rev-vdW-DF2 run on SiMe3(OH) adsorbed on bare C54-TiSi2(001), coverage 0.64 per nm², intact (remark: not checked against measurements; the thin slab distorts; the surface is metastable, as it has a lower form) finished: electronic adsorption energy ΔE_ads, exothermic negative = -1.25 eV
r2SCAN run on monoclinic HfO2 [P21/c], Ba on Hf's site next to N on O's site, charge -1, at a 3-fold site of O, C1 symmetry finished: N–O bond length at the defect = 1.504 Å, total magnetic moment (spin contribution) = 0 μB
r2SCAN+rVV10 run on clean Si(001)-2×1 with +3.0% in-plane biaxial strain, reaction Ge (second layer) + Si (top layer) → Ge (top layer) + Si (second layer) (direct exchange between the top two layers; the two bonded atoms swap places directly, with no adatom or vacancy to help), 2.51 nm² cell (remark: not checked against measurements; a bare dimer is flat rather than buckled in some state; a higher saddle may lie on the way; a structure isn't fully relaxed; on this stretched face a flat dimer may be lower; other bonds change too) finished: activation energy = 1.74 eV, reverse barrier relative to an intermediate state = 2.08 eV
r2SCAN+rVV10 run on Hf0.5Zr0.5O2:Sr (3.12 cat%) in the monoclinic P21/c phase with compensating V_O on 1.56% of sites, clamped to the polar phase's (001) plane at 0% biaxial strain, in its own lowest orientation, one quasi-random Zr16Hf15SrO63 cell finished: O effective coordination number = 3.4, average bond length lav of O = 2.133 Å
ωB97X-D3(BJ) run on gaseous RhMe(CO)4, name: tetracarbonyl(methyl)rhodium finished: Rh Hirshfeld charge = 0.21 e, net Hirshfeld charge on the Me ligand = -0.15 e, lowest carbonyl ligand Hirshfeld charge q(CO) = -0.02 e, Hirshfeld charge of the most positive CO ligand = 0.00 e
HSE06 on r2SCAN geometries run on amorphous indium gallium zinc oxide with an atomic ratio of In:Ga:Zn = 4:2:3, O atom (bonded to 3 In and 1 Ga; 2.79 Å from the defect) at an O vacancy (charge +2; the missing O was bonded to 3 In and 1 Ga; nearest metals In at 2.0 Å, In at 2.4 Å, In at 2.7 Å, Ga at 2.9 Å and In at 3.2 Å) (remark: such values missed their lab check; a learned potential made the glass) finished: C_Q(¹⁷O) = -2.82 MHz
r2SCAN run on an O vacancy with added 2 F near the interface of amorphous SiO2 on amorphous InGaZnO4, 2.2 Å into the amorphous InGaZnO4 from interface 1 (remark: one site in one model; a lower structure may be missing; not checked against measurements) finished: E_bind(2 F) referenced to free atoms, positive for binding, at EF = EV of a-InGaZnO4 = 6.59 eV, binding energy of 2 F relative to free atoms (positive = bound), with the Fermi level at midgap of amorphous InGaZnO4 = 8.10 eV, binding energy of 2 F relative to free atoms (positive = bound), with the Fermi level at the conduction band minimum of amorphous InGaZnO4 = 9.61 eV
ωB97M-V/SMD//B3LYP-D4 run on the aqueous cleavage of the Si-Si bond of SiH(OH)2-SiH3 (a cluster model of silicon) by F⁻, 3 further explicit waters, etchant at 1 mol/L, associative path (remark: this method missed its lab check) finished: largest free energy barrier at 25 °C measured from the reactants or any preceding minimum = 41.2 kJ/mol, log10 of the Eyring rate constant per bond (s⁻¹) at 25 °C and 1 M etchant = 5.6, dilute-limit log k at 25 °C (k = second-order Eyring rate constant per bond in M⁻¹ s⁻¹) = 5.6
PBE0-D3(BJ)//ωB97X-D3(BJ) run on gas-phase dissociative electron attachment e⁻ + NHMe → NMe + H⁻, parent molecule: methylaminyl radical (remark: not checked against measurements) finished: thermochemical reaction threshold ΔE(0 K) = 2.92 eV
PBEsol (partly with r2SCAN force constants) + T-matrix and Boltzmann transport run on Al1 N1, silicon at the nitrogen position, charge -1, no free-carrier scattering, averaged over directions (remark: the same calculation in r2SCAN missed its lab check on dopants that give free carriers; the defect's scattering is probably a little low; the change in the bonds probably reaches beyond the atoms calculated) finished: phonon thermal conductivity at 300 K and a defect density of 1 × 10¹⁷ cm⁻³ = 311 W/mK, 300 K lattice thermal conductivity at a defect density of 1E18 cm-3 = 302 W/mK, lattice thermal conductivity at 300 K for a defect concentration of 1 × 10¹⁹ cm⁻³ = 245 W/mK, lattice contribution to the thermal conductivity at 300 K with 1 × 10²⁰ defects per cm³ = 123 W/mK, kL (300 K, defect conc. 1e21 cm⁻³) = 41.4 W/mK
r2SCAN run on Al, substitutional magnesium dopant (remark: the same calculation in PBEsol missed its lab check) finished: Ω_rel = 5.3 Å3, formation energy sensitivity to equibiaxial tensile strain in the (111) plane, ∂E_form/∂ε = -36 meV/%, formation energy change per unit tensile strain under [100] uniaxial stress = -10 meV/%
ωB97X-D3(BJ) run on gaseous MeCp⁺, triplet, cation of: methylcyclopentadienyl radical (remark: a ground state's spin is unsure) finished: Hirshfeld fragment charge q(CH3) = 0.19 e, Hirshfeld net atomic charge of the C with no bonded H neighbors = 0.10 e, minimum Hirshfeld charge on a single CH group = 0.17 e, maximum Hirshfeld group charge q_max(CH) = 0.18 e, Hirshfeld spin density on the CH3 group = 0.08, Hirshfeld spin population of the carbon atom with no attached hydrogen = 0.35